With PET-OMat-S (machine-learned potential), we obtain for ZrAsP in Pmc21 a formation energy from the elements of -0.9 eV atom⁻¹.